First-principles data

FePt2 (space group I4/mmm) by r²SCAN → formation energy -0.31 eV/atom
triclinic La$_{3}$Re$_{2}$O$_{9}$ (space group P$\bar{1}$, triclinic) by r2SCAN+rVV10 → formation energy -2.94 eV/atom
ordered inverse spinel Zn$_{2}$SnO$_{4}$ (space group P4$_{1}$22, tetragonal) by r²SCAN → formation energy -1.73 eV/atom
tetragonal CaNi$_{4}$Sn$_{2}$ (space group I4/mcm, tetragonal) by r²SCAN → formation energy -0.31 eV/atom
triclinic K$_{8}$Li$_{31}$Al$_{8}$O$_{32}$ (space group P1, triclinic) by r²SCAN → formation energy -2.29 eV/atom
Hf3AuN (space group Pm-3m) by r²SCAN → formation energy -1.02 eV/atom
rhombohedral LiAu$_{3}$Ga$_{3}$ (space group R$\bar{3}$, rhombohedral) by r²SCAN → formation energy -0.34 eV/atom
Nb3Mo3Al2 (space group R32) by r²SCAN → formation energy -0.26 eV/atom
hexagonal CaAcIn (space group P6$_{3}$/mmc, hexagonal) by r²SCAN → formation energy -0.51 eV/atom
orthorhombic Ag$_{16}$Sn$_{7}$WTe$_{8}$S$_{16}$ (space group Fmm2, orthorhombic) by r2SCANh → formation energy -0.27 eV/atom
V2GaC (space group P63/mmc) by r²SCAN → formation energy -0.59 eV/atom
cubic CaRu (space group Pm$\bar{3}$m, cubic), NSP calculation by r²SCAN → formation energy 0.63 eV/atom
orthorhombic GeO (space group P2$_{1}$2$_{1}$2$_{1}$, orthorhombic) by r²SCAN → formation energy -1.17 eV/atom [measured: GeO (phase not stated): formation enthalpy = -250 kJ/mol (298 K)]
YPdAl (space group Pnma) by r²SCAN → formation energy -0.92 eV/atom
Rb4HgP2 (space group R-3m) by r²SCAN → formation energy -0.47 eV/atom
Sc2B (space group R-3m) by r²SCAN → formation energy -0.10 eV/atom
Y4AlSe2 (space group I4/mmm) by r²SCAN → formation energy -1.22 eV/atom
corundum-type In2O3 (space group R-3c) by r²SCAN → formation energy -1.83 eV/atom [measured: formation enthalpy = -925.92 kJ/mol (α, 298 K)]
In3AsTe3 (space group Cm) by r2SCAN+rVV10 → formation energy -0.39 eV/atom
triclinic CuSe$_{6}$Cl$_{2}$ (space group P$\bar{1}$, triclinic) by r²SCAN → formation energy -0.22 eV/atom
monoclinic Cu$_{2}$MgIn$_{2}$S$_{5}$ (space group Cm, monoclinic) by r²SCAN → formation energy -0.83 eV/atom
Hg2Cd2ZnTe5 (space group I-4m2) by HSE → formation energy -0.47 eV/atom
Pr3AsBr3 (space group I4132, cubic) by r2SCAN+rVV10 → formation energy -1.85 eV/atom
tetragonal MgIr$_{4}$B$_{4}$ (space group P4$_{2}$/n, tetragonal) by r²SCAN → formation energy -0.37 eV/atom
tetragonal BaAuSn$_{3}$ (space group I4mm, tetragonal) by DFT-LDA → formation energy -0.59 eV/atom
hexagonal Sc$_{7}$VB$_{16}$ (space group P6/mmm, hexagonal) by r²SCAN → formation energy -0.90 eV/atom
trigonal LaF$_{3}$ by r²SCAN → formation energy -4.51 eV/atom [measured: formation enthalpy = -405 kcal/mol (298 K)]
KPN2 (space group I-42d, tetragonal) by r2SCAN+rVV10 → formation energy -0.78 eV/atom
orthorhombic Zr$_{4}$AlN$_{2}$ (space group Cmcm, orthorhombic) by r²SCAN → formation energy -1.29 eV/atom
CsCl-type PtAl by r²SCAN → formation energy -0.98 eV/atom [measured: PtAl (P213): formation enthalpy = -47.95 kcal/mol (298 K)]
hexagonal Ti$_{4}$PbC$_{3}$ (space group P6$_{3}$/mmc, hexagonal) by r²SCAN → formation energy -0.85 eV/atom
fergusonite-type SmTaO$_{4}$ by r²SCAN → formation energy -3.53 eV/atom